Relaxed structures from a DFT study of atomic H adsorbed on Si-terminated TaSi2(10-12) precovered with 17.7 Ta per nm²

They can include metastable forms and reference structures, such as a clean host or a free molecule. Learned potentials proposed many of the starting structures, and made any amorphous part.

A slab (HSi60Ta54), relaxed in rev-vdW-DF2 with the first 45 atoms held:
115
Lattice="14.3049 0 0 -4.6427 10.6756 0 0 0 25" pbc="T T F"
Si 10.787 1.638 6
Si 6.519 2.264 6.038
Si -0.298 5.197 6
Si 9.74 5.822 6.038
Si 2.923 8.755 6
Si -1.344 9.381 6.038
Si 13.721 0.529 6.488
Si 2.636 4.087 6.488
Si 5.857 7.646 6.488
Ta 8.317 0.564 6.88
Si 4.068 1.101 6.86
Ta 11.538 4.123 6.88
Si 7.289 4.66 6.86
Ta 0.454 7.681 6.88
Si 10.509 8.218 6.86
Ta 0.257 3.004 7.31
Ta 3.478 6.563 7.31
Ta 6.698 10.121 7.31
Ta 1.67 0.107 7.74
Ta 4.891 3.665 7.74
Ta 8.112 7.224 7.74
Si 9.069 3.049 7.759
Si -2.015 6.607 7.759
Si 1.205 10.166 7.759
Si 12.182 1.921 8.132
Si 1.098 5.48 8.132
Si 4.319 9.038 8.132
Si 6.761 2.045 8.581
Si 2.493 2.671 8.62
Si 9.981 5.604 8.581
Si 5.714 6.229 8.62
Si -1.103 9.162 8.581
Si 8.935 9.788 8.62
Si 9.695 0.936 9.069
Si -1.389 4.494 9.069
Si 1.831 8.053 9.069
Si 0.042 1.508 9.442
Si 3.263 5.067 9.442
Si 6.483 8.625 9.442
Ta 4.291 0.971 9.461
Ta 7.512 4.53 9.461
Ta 10.733 8.088 9.461
Ta 10.536 3.411 9.891
Ta -0.548 6.97 9.891
Ta 2.672 10.528 9.891
Ta 0.859 4.047 10.333
Ta 4.091 7.625 10.325
Ta 11.949 0.481 10.366
Si 5.024 3.442 10.362
Si 8.251 7.008 10.352
Si -2.833 10.566 10.353
Si 8.143 2.33 10.706
Si 11.381 5.88 10.679
Si 0.296 9.454 10.692
Si 1.724 6.591 11.14
Si 2.728 2.441 11.22
Si 12.808 2.993 11.207
Si 5.952 5.999 11.174
Si 9.192 9.546 11.201
Si 4.912 10.159 11.204
Si 5.652 1.312 11.65
Si 8.916 4.849 11.605
Si -2.16 8.39 11.612
Si 10.264 1.958 12.037
Si -0.811 5.516 12.011
Si 2.429 9.065 12.01
Ta 3.489 4.915 12.104
Ta 6.714 8.467 12.096
Ta 0.315 1.355 12.183
Ta 3.337 0.177 12.438
Ta 6.567 3.788 12.399
Ta 9.808 7.299 12.405
Ta 0.127 7.936 12.75
Ta 7.915 0.908 12.831
Ta 11.195 4.416 12.782
Si 1.039 3.997 12.931
Si 4.189 7.396 12.934
Si 12.025 0.312 13.004
Si 6.804 6.205 13.512
Si -4.151 9.713 13.524
Si 3.228 2.711 13.732
Si 1.984 6.569 13.777
Si 4.972 9.989 13.791
Si 12.796 2.801 13.858
Ta 8.911 4.84 14.224
Ta -2.099 8.284 14.249
Ta 5.444 1.422 14.277
Ta -0.675 5.42 14.537
Ta 10.323 1.872 14.581
Ta 2.572 9.081 14.56
Si -0.073 9.747 14.563
Si 7.524 2.834 14.655
Si 10.917 6.245 14.67
Ta 5.031 4.449 14.796
Ta 8.438 7.828 14.803
Ta 2.236 0.469 14.982
Ta 13.474 0.62 15.087
Ta 5.465 7.815 15.107
Ta 0.66 2.779 15.158
Ta 2.273 4.698 15.332
Ta 6.693 10.031 15.66
Ta 8.139 0.665 15.898
Ta 11.522 4.061 15.91
Ta 0.542 7.583 15.916
Ta 7.105 5.593 16.177
Ta 3.35 6.839 16.183
Ta -3.903 8.989 16.233
Ta 3.7 2.304 16.38
Ta 5.603 0.005 16.686
Ta 9 3.35 16.721
Ta -1.95 6.699 16.761
Ta 6.275 2.793 16.913
Ta 9.638 6.082 16.919
Ta -1.406 9.383 16.98
H 4.955 1.61 17.882

A slab (HSi60Ta54), relaxed in rev-vdW-DF2 with the first 45 atoms held:
115
Lattice="14.3049 0 0 -4.6427 10.6756 0 0 0 25" pbc="T T F"
Si 10.787 1.638 6
Si 6.519 2.264 6.038
Si -0.298 5.197 6
Si 9.74 5.822 6.038
Si 2.923 8.755 6
Si -1.344 9.381 6.038
Si 13.721 0.529 6.488
Si 2.636 4.087 6.488
Si 5.857 7.646 6.488
Ta 8.317 0.564 6.88
Si 4.068 1.101 6.86
Ta 11.538 4.123 6.88
Si 7.289 4.66 6.86
Ta 0.454 7.681 6.88
Si 10.509 8.218 6.86
Ta 0.257 3.004 7.31
Ta 3.478 6.563 7.31
Ta 6.698 10.121 7.31
Ta 1.67 0.107 7.74
Ta 4.891 3.665 7.74
Ta 8.112 7.224 7.74
Si 9.069 3.049 7.759
Si -2.015 6.607 7.759
Si 1.205 10.166 7.759
Si 12.182 1.921 8.132
Si 1.098 5.48 8.132
Si 4.319 9.038 8.132
Si 6.761 2.045 8.581
Si 2.493 2.671 8.62
Si 9.981 5.604 8.581
Si 5.714 6.229 8.62
Si -1.103 9.162 8.581
Si 8.935 9.788 8.62
Si 9.695 0.936 9.069
Si -1.389 4.494 9.069
Si 1.831 8.053 9.069
Si 0.042 1.508 9.442
Si 3.263 5.067 9.442
Si 6.483 8.625 9.442
Ta 4.291 0.971 9.461
Ta 7.512 4.53 9.461
Ta 10.733 8.088 9.461
Ta 10.536 3.411 9.891
Ta -0.548 6.97 9.891
Ta 2.672 10.528 9.891
Ta 11.95 0.492 10.339
Si 8.256 6.999 10.347
Ta 4.089 7.614 10.332
Si 5.031 3.442 10.354
Ta 0.865 4.047 10.353
Si -2.835 10.563 10.364
Si 8.146 2.332 10.718
Si 11.365 5.892 10.701
Si 0.303 9.448 10.695
Si 2.731 2.427 11.208
Si 12.794 3.004 11.194
Si 5.954 5.992 11.184
Si 1.714 6.596 11.157
Si 9.187 9.561 11.196
Si 4.921 10.148 11.179
Si 5.693 1.297 11.64
Si 8.882 4.841 11.645
Si -2.181 8.399 11.628
Si 10.287 1.927 12.013
Si -0.815 5.505 12.018
Si 2.442 9.045 12.008
Ta 3.493 4.918 12.077
Ta 6.718 8.47 12.066
Ta 0.299 1.359 12.157
Ta 3.371 0.195 12.417
Ta 6.531 3.768 12.438
Ta 9.759 7.321 12.434
Ta 7.963 0.831 12.811
Ta 11.154 4.42 12.787
Ta 0.107 7.951 12.773
Si 12.033 0.249 12.979
Si 1.019 3.924 12.966
Si 4.193 7.392 12.971
Si 6.851 6.273 13.523
Si 3.607 2.737 13.57
Si 10.018 9.749 13.567
Si 12.797 2.809 13.754
Si 1.916 6.52 13.799
Si 5.105 10.015 13.842
Ta 5.638 1.346 14.298
Ta 8.856 4.883 14.307
Ta -2.163 8.395 14.265
Ta -0.673 5.465 14.545
Ta 2.586 9.076 14.545
Ta 10.403 1.884 14.555
Si 7.728 2.697 14.625
Si 10.909 6.287 14.635
Si -0.092 9.801 14.594
Ta 2.099 0.619 14.829
Ta 5.213 4.485 14.859
Ta 8.411 7.963 14.902
Ta 5.521 7.882 15.121
Ta 13.295 0.684 15.154
Ta 2.382 4.508 15.166
Ta 0.446 2.853 15.3
Ta 11.552 4.099 15.88
Ta 0.497 7.65 15.923
Ta 8.368 0.553 16.028
Ta 3.397 6.721 16.013
Ta 6.499 10.141 16.077
Ta 3.874 2.164 16.248
Ta 7.131 5.718 16.296
Ta -3.937 9.195 16.269
Ta 9.051 3.375 16.745
Ta -2.006 6.888 16.728
Ta 1.202 10.46 16.729
Ta 6.418 2.602 16.896
Ta 9.67 6.146 16.934
Ta -1.392 9.669 16.91
H 9.728 0.007 17.322

A slab (HSi60Ta54), relaxed in rev-vdW-DF2 with the first 45 atoms held:
115
Lattice="14.3049 0 0 -4.6427 10.6756 0 0 0 25" pbc="T T F"
Si 10.787 1.638 6
Si 6.519 2.264 6.038
Si -0.298 5.197 6
Si 9.74 5.822 6.038
Si 2.923 8.755 6
Si -1.344 9.381 6.038
Si 13.721 0.529 6.488
Si 2.636 4.087 6.488
Si 5.857 7.646 6.488
Ta 8.317 0.564 6.88
Si 4.068 1.101 6.86
Ta 11.538 4.123 6.88
Si 7.289 4.66 6.86
Ta 0.454 7.681 6.88
Si 10.509 8.218 6.86
Ta 0.257 3.004 7.31
Ta 3.478 6.563 7.31
Ta 6.698 10.121 7.31
Ta 1.67 0.107 7.74
Ta 4.891 3.665 7.74
Ta 8.112 7.224 7.74
Si 9.069 3.049 7.759
Si -2.015 6.607 7.759
Si 1.205 10.166 7.759
Si 12.182 1.921 8.132
Si 1.098 5.48 8.132
Si 4.319 9.038 8.132
Si 6.761 2.045 8.581
Si 2.493 2.671 8.62
Si 9.981 5.604 8.581
Si 5.714 6.229 8.62
Si -1.103 9.162 8.581
Si 8.935 9.788 8.62
Si 9.695 0.936 9.069
Si -1.389 4.494 9.069
Si 1.831 8.053 9.069
Si 0.042 1.508 9.442
Si 3.263 5.067 9.442
Si 6.483 8.625 9.442
Ta 4.291 0.971 9.461
Ta 7.512 4.53 9.461
Ta 10.733 8.088 9.461
Ta 10.536 3.411 9.891
Ta -0.548 6.97 9.891
Ta 2.672 10.528 9.891
Ta 4.082 7.614 10.281
Ta 11.953 0.487 10.356
Si 5.022 3.44 10.364
Ta 0.867 4.046 10.359
Si 8.274 7 10.368
Si -2.833 10.565 10.358
Si 8.165 2.327 10.714
Si 11.354 5.881 10.724
Si 0.279 9.448 10.686
Si 1.731 6.57 11.146
Si 2.747 2.456 11.24
Si 12.797 2.992 11.237
Si 5.956 5.984 11.163
Si 9.184 9.555 11.2
Si 4.926 10.175 11.17
Si 5.665 1.295 11.644
Si -2.162 8.389 11.6
Si 8.906 4.854 11.658
Si 2.41 9.065 11.943
Si 10.302 1.907 12.033
Si -0.818 5.512 12.028
Ta 6.703 8.45 12.034
Ta 0.342 1.379 12.184
Ta 3.523 4.924 12.151
Ta 3.341 0.175 12.436
Ta 6.566 3.751 12.407
Ta 9.77 7.329 12.495
Ta 7.936 0.824 12.795
Ta 11.176 4.4 12.838
Si 4.191 7.539 12.796
Ta 0.154 7.935 12.76
Si 1.074 4.03 12.99
Si 12.013 0.136 13.069
Si 6.692 6.209 13.52
Si -4.189 9.761 13.497
Si 3.278 2.712 13.762
Si 12.837 2.78 13.861
Si 2.06 6.641 13.878
Si 5.083 9.985 13.853
Ta -2.101 8.257 14.188
Ta 5.518 1.349 14.271
Ta 8.756 4.899 14.34
Ta 2.494 9.216 14.474
Ta 10.392 1.824 14.587
Si 7.681 2.654 14.609
Ta -0.708 5.389 14.56
Si -0.143 9.752 14.607
Si 10.862 6.241 14.676
Ta 5.251 4.259 14.825
Ta 7.998 8.181 14.755
Ta 2.153 0.478 14.94
Ta 5.21 7.75 15.088
Ta 13.36 0.611 15.162
Ta 0.693 2.842 15.214
Ta 2.522 4.759 15.356
Ta 11.496 4.042 15.895
Ta 0.463 7.558 15.911
Ta 10.291 8.845 16.012
Ta 8.246 0.526 16.053
Ta 6.361 10.1 16.133
Ta 3.793 2.212 16.34
Ta 6.996 5.781 16.274
Ta 2.999 7.445 16.487
Ta 9.01 3.334 16.738
Ta 1.049 10.518 16.729
Ta -2.043 6.696 16.753
Ta 6.359 2.631 16.902
Ta 9.547 6.097 16.884
Ta -1.56 9.424 16.919
H 4.884 10.532 17.365

A slab (HSi60Ta54), relaxed in rev-vdW-DF2 with the first 45 atoms held:
115
Lattice="14.3049 0 0 -4.6427 10.6756 0 0 0 25" pbc="T T F"
Si 10.787 1.638 6
Si 6.519 2.264 6.038
Si -0.298 5.197 6
Si 9.74 5.822 6.038
Si 2.923 8.755 6
Si -1.344 9.381 6.038
Si 13.721 0.529 6.488
Si 2.636 4.087 6.488
Si 5.857 7.646 6.488
Ta 8.317 0.564 6.88
Si 4.068 1.101 6.86
Ta 11.538 4.123 6.88
Si 7.289 4.66 6.86
Ta 0.454 7.681 6.88
Si 10.509 8.218 6.86
Ta 0.257 3.004 7.31
Ta 3.478 6.563 7.31
Ta 6.698 10.121 7.31
Ta 1.67 0.107 7.74
Ta 4.891 3.665 7.74
Ta 8.112 7.224 7.74
Si 9.069 3.049 7.759
Si -2.015 6.607 7.759
Si 1.205 10.166 7.759
Si 12.182 1.921 8.132
Si 1.098 5.48 8.132
Si 4.319 9.038 8.132
Si 6.761 2.045 8.581
Si 2.493 2.671 8.62
Si 9.981 5.604 8.581
Si 5.714 6.229 8.62
Si -1.103 9.162 8.581
Si 8.935 9.788 8.62
Si 9.695 0.936 9.069
Si -1.389 4.494 9.069
Si 1.831 8.053 9.069
Si 0.042 1.508 9.442
Si 3.263 5.067 9.442
Si 6.483 8.625 9.442
Ta 4.291 0.971 9.461
Ta 7.512 4.53 9.461
Ta 10.733 8.088 9.461
Ta 10.536 3.411 9.891
Ta -0.548 6.97 9.891
Ta 2.672 10.528 9.891
Ta 11.951 0.495 10.34
Ta 0.863 4.048 10.349
Si 8.256 7 10.347
Ta 4.09 7.617 10.329
Si 5.025 3.441 10.358
Si -2.835 10.564 10.362
Si 8.153 2.329 10.714
Si 11.363 5.887 10.703
Si 0.303 9.448 10.692
Si 2.733 2.432 11.213
Si 12.793 3.005 11.216
Si 5.948 5.994 11.181
Si 1.723 6.591 11.151
Si 9.187 9.558 11.19
Si 4.919 10.162 11.178
Si 5.684 1.299 11.637
Si 8.895 4.847 11.642
Si -2.174 8.391 11.617
Si 10.289 1.935 12.029
Si -0.822 5.513 12.021
Si 2.445 9.044 11.998
Ta 3.496 4.912 12.098
Ta 6.707 8.478 12.058
Ta 0.311 1.365 12.169
Ta 3.364 0.18 12.421
Ta 6.558 3.769 12.417
Ta 9.758 7.318 12.429
Ta 7.95 0.836 12.813
Ta 11.162 4.435 12.812
Ta 0.118 7.941 12.76
Si 12.029 0.248 12.979
Si 1.031 3.973 12.954
Si 4.211 7.396 12.971
Si 6.813 6.275 13.526
Si 10.062 9.721 13.529
Si 3.424 2.689 13.647
Si 12.789 2.806 13.816
Si 1.939 6.543 13.811
Si 5.115 10.014 13.83
Ta -2.122 8.343 14.245
Ta 5.579 1.357 14.283
Ta 8.828 4.894 14.307
Ta 2.584 9.082 14.531
Ta 10.4 1.856 14.586
Si 7.671 2.729 14.61
Ta -0.688 5.434 14.552
Si -0.08 9.773 14.59
Si 10.86 6.312 14.668
Ta 5.166 4.403 14.79
Ta 2.131 0.518 14.87
Ta 8.341 8.016 14.869
Ta 13.357 0.622 15.127
Ta 0.561 2.802 15.205
Ta 2.374 4.58 15.221
Ta 5.511 7.896 15.155
Ta 8.277 0.586 15.925
Ta 11.497 4.118 15.891
Ta 0.504 7.616 15.926
Ta 3.336 6.848 16.096
Ta 6.601 10.146 16.059
Ta -3.915 9.071 16.239
Ta 3.819 2.168 16.282
Ta 7.042 5.718 16.289
Ta 9.011 3.347 16.735
Ta -2.012 6.82 16.741
Ta 1.165 10.502 16.717
Ta 6.356 2.652 16.876
Ta 9.595 6.131 16.923
H 5.385 6.992 16.893
Ta -1.39 9.574 16.937

A slab (HSi60Ta54), relaxed in rev-vdW-DF2 with the first 45 atoms held:
115
Lattice="14.3049 0 0 -4.6427 10.6756 0 0 0 25" pbc="T T F"
Si 10.787 1.638 6
Si 6.519 2.264 6.038
Si -0.298 5.197 6
Si 9.74 5.822 6.038
Si 2.923 8.755 6
Si -1.344 9.381 6.038
Si 13.721 0.529 6.488
Si 2.636 4.087 6.488
Si 5.857 7.646 6.488
Ta 8.317 0.564 6.88
Si 4.068 1.101 6.86
Ta 11.538 4.123 6.88
Si 7.289 4.66 6.86
Ta 0.454 7.681 6.88
Si 10.509 8.218 6.86
Ta 0.257 3.004 7.31
Ta 3.478 6.563 7.31
Ta 6.698 10.121 7.31
Ta 1.67 0.107 7.74
Ta 4.891 3.665 7.74
Ta 8.112 7.224 7.74
Si 9.069 3.049 7.759
Si -2.015 6.607 7.759
Si 1.205 10.166 7.759
Si 12.182 1.921 8.132
Si 1.098 5.48 8.132
Si 4.319 9.038 8.132
Si 6.761 2.045 8.581
Si 2.493 2.671 8.62
Si 9.981 5.604 8.581
Si 5.714 6.229 8.62
Si -1.103 9.162 8.581
Si 8.935 9.788 8.62
Si 9.695 0.936 9.069
Si -1.389 4.494 9.069
Si 1.831 8.053 9.069
Si 0.042 1.508 9.442
Si 3.263 5.067 9.442
Si 6.483 8.625 9.442
Ta 4.291 0.971 9.461
Ta 7.512 4.53 9.461
Ta 10.733 8.088 9.461
Ta 10.536 3.411 9.891
Ta -0.548 6.97 9.891
Ta 2.672 10.528 9.891
Ta 0.858 4.047 10.33
Ta 4.092 7.622 10.328
Ta 11.95 0.478 10.362
Si 5.028 3.441 10.363
Si 8.252 7.006 10.351
Si -2.832 10.562 10.357
Si 8.139 2.331 10.708
Si 11.378 5.883 10.679
Si 0.294 9.454 10.698
Si 1.718 6.596 11.143
Si 2.732 2.439 11.217
Si 12.812 2.99 11.199
Si 5.952 5.996 11.174
Si 9.195 9.545 11.204
Si 4.913 10.152 11.198
Si 8.911 4.846 11.608
Si -2.165 8.388 11.627
Si 5.651 1.311 11.656
Si 10.265 1.947 12.025
Si -0.813 5.519 12.008
Si 2.433 9.059 12.014
Ta 3.486 4.916 12.094
Ta 6.717 8.469 12.093
Ta 0.319 1.355 12.183
Ta 3.332 0.177 12.448
Ta 6.562 3.79 12.412
Ta 9.8 7.293 12.409
Ta 7.921 0.891 12.82
Ta 11.191 4.407 12.77
Ta 0.119 7.941 12.76
Si 1.038 3.997 12.924
Si 4.202 7.372 12.944
Si 12.036 0.311 12.994
Si 6.868 6.226 13.496
Si -4.155 9.717 13.534
Si 3.254 2.72 13.714
Si 12.803 2.808 13.837
Si 1.988 6.581 13.765
Si 4.982 9.973 13.778
Ta 8.926 4.825 14.231
Ta 5.464 1.438 14.288
Ta -2.114 8.309 14.283
Ta -0.68 5.425 14.532
Ta 10.342 1.872 14.566
Si 7.575 2.793 14.636
Ta 2.585 9.084 14.569
Si -0.059 9.761 14.581
Si 10.931 6.235 14.651
Ta 5.021 4.545 14.771
Ta 8.495 7.842 14.836
Ta 2.227 0.485 14.987
Ta 13.472 0.642 15.083
Ta 5.5 7.797 15.099
Ta 0.651 2.791 15.156
Ta 2.274 4.703 15.309
Ta 6.71 10.035 15.644
Ta 8.218 0.633 15.907
Ta 11.529 4.054 15.906
Ta 0.544 7.562 15.903
Ta 7.121 5.575 16.163
Ta 3.368 6.833 16.167
Ta 3.739 2.327 16.329
Ta -3.907 9.053 16.282
Ta 9.012 3.304 16.725
Ta -1.964 6.732 16.747
Ta 1.018 10.665 16.743
Ta 6.304 2.736 16.885
Ta 9.637 6.061 16.912
Ta -1.31 9.419 16.993
H 0.025 10.059 18.312
